| Crystal | Space group | System | Theory | Specific surface energy [J/m^2] |
|---|---|---|---|---|
| (21-30) CaIn<sub>2</sub>P<sub>2</sub> surface | P6<sub>3</sub>/mmc, #194 | - | r²SCAN+rVV10 | 1.0 |
| (101) NaPd<sub>4</sub>Cd<sub>8</sub> surface | I4/mmm, #139 | - | r2SCAN | 0.9 |
| Cu5Au | Cmmm | (131) surface | r2SCAN | 1.4 |
| (110) Ni<sub>7</sub>Ir surface | Fm-3m, #225 | - | r2SCAN | 2.5 |
| (010) CaCd<sub>2</sub> surface | Imma, #74 | - | r2SCAN | 0.7 |
| (201) TiMo<sub>7</sub> surface | P4/mmm, #123 | - | r2SCAN | 3.2 |
| (011) Ni<sub>4</sub>GaGe surface | Pmc2<sub>1</sub>, #26 | without spin polarization | r²SCAN+rVV10 | 2.2 |
| (100) Bi<sub>2</sub>SeS<sub>2</sub> surface | Pnma, #62 | - | r²SCAN+D4 | 0.2 |
| (011) SrZnO<sub>2</sub> surface | Pnma, #62 | - | r2SCAN | 1.2 |
| (100) B<sub>2</sub>AsP surface | I-42d, #122 | - | r²SCAN+rVV10 | 2.0 |
| Zr5CuBi3 | P63/mcm | (0001) surface | r²SCAN+rVV10 | 1.5 |
| (131) Y<sub>5</sub>ZrN<sub>6</sub> surface | C2/m, #12 | - | r2SCAN | 1.2 |
| (100) InGa<sub>2</sub>N<sub>3</sub> surface | Cmc2<sub>1</sub>, #36 | - | r²SCAN+rVV10 | 2.0 |
| Hf2ZnN | P63/mmc | (20-21) surface | PBEsol | 1.9 |
| (111) L21 Cu<sub>2</sub>HfAl surface | - | - | r2SCAN | 2.0 |
| (130) Y<sub>4</sub>TaN<sub>5</sub> surface | I4, #79 | - | r2SCAN | 1.2 |
| (001) AlOF surface | Pnma, #62 | - | r2SCAN | 1.3 |
| Ca2Au2Pb | P4/mbm | (211) surface | r2SCAN | 0.7 |
| (110) Rb<sub>2</sub>SiAs<sub>2</sub> surface | Ibam, #72 | - | r2SCAN | 0.2 |
| (201) Y<sub>3</sub>TaN<sub>4</sub> surface | Cmmm, #65 | - | r2SCAN | 1.2 |
| (011) BaSnS<sub>3</sub> surface | P2<sub>1</sub>/c, #14 | - | r²SCAN+rVV10 | 0.5 |
| (001) Pt<sub>6</sub>Cu<sub>5</sub>Ge surface | Cmmm, #65 | - | r2SCAN | 1.8 |
| (0001) Hf<sub>3</sub>Ta<sub>2</sub>Ge<sub>3</sub> surface | P6<sub>3</sub>/mcm, #193 | - | r²SCAN+rVV10 | 2.4 |
| (101) Mn<sub>3</sub>FeP<sub>4</sub> surface | Pm, #6 | - | r2SCAN | 1.3 |